A thin film exposing the (101) face of BaMn₂P₂ (about 7 Å thick, with Sb for the outermost P) was studied in DFT (PBEsol), where its magnetic moment equals 0.90 μB/atom.
CrAs(100) [Pnma, no. 62] (8.4 Å film) was studied in DFT (PBEsol) (remark: doubtful: the cells may differ in a second way, such as a distortion that only some of them made, so their differences needn't come from the stated change), where its magnetic moment equals 1.29 μB/atom.
Mn₃Sn(0001) [P6₃/mmc, no. 194] (8.5 Å film) was studied in r2SCAN+rVV10, where its magnetic moment equals 2.38 μB/atom.
Within DFT (PBE), Ni₂MnGa [I4/mmm, no. 139] is found to have a magnetic moment of 1.01 μB/atom. Experiment gives Ni2MnGa (phase not stated) a saturation moment per atom of 1.04 μB (ground-state moment).
Within DFT (LDA), a thin film exposing the (001) face of Co₃Se₄ (about 11 Å thick) (remark: doubtful) is found to have a magnetic moment of 0.00 μB/atom.
A two-dimensional (2D) nanosheet of VSnS₂Se₂ [Pm, no. 6] (1 layer) was studied in DFT (LDA) (remark: doubtful: differences from other cells or methods may come from unequal k-meshes, smearings or other settings), where its magnetic moment equals 0.08 μB/atom.
A two-dimensional (2D) nanosheet of CuCrBr₄ [P2/m, no. 10] (2 layers) was studied in rVV10, where its magnetic moment equals 0.50 μB/atom.
A (110) film of Co (about 9 Å thick, with Ni for the outermost Co) was studied in DFT (LDA), where its magnetic moment equals 1.36 μB/atom.
Mo₃Ru₃Co [R3m, no. 160] was studied in DFT (LDA), where its magnetic moment equals 0.08 μB/atom.
A (110) film of NiFe (about 9 Å thick ({100} on the underlying cubic axes), with Mn for the outermost Fe) was studied in DFT (LDA), where its magnetic moment equals 1.73 μB/atom.
Co₃Cu₂(001) [C2/m, no. 12] (3.9 Å film) was studied in DFT (PBEsol), where its magnetic moment equals 1.01 μB/atom.
delafossite PdCoO₂(112̄0) [R3̄m, no. 166] (4.2 Å film) was studied in DFT (PBEsol), where its magnetic moment equals 0.33 μB/atom.
A two-dimensional (2D) nanosheet of CdCl2-type CoCl₂ [R3̄m, no. 166] (5 layers) was studied in HSE03, where its magnetic moment equals 1.00 μB/atom.
Within AM05, WFeGa2Ge2 [P-4m2] is found to have a magnetic moment of 0.38 μB/atom.
Within DFT (PBEsol), the (100) surface of VNbSe4 [Cmmm] (4.3 Å film) (remark: doubtful) is found to have a magnetic moment of 0.03 μB/atom.
Within DFT (r2SCAN), ErTlSeTe [R3m, no. 160] is found to have a magnetic moment of 0.74 μB/atom.